compound	space group	system	theory	theoretical band gap [eV]
orthorhombic Br3Cl3Ru2	Amm2, orthorhombic	+2% uniaxial strain along [100]	r²SCAN+rVV10	0.0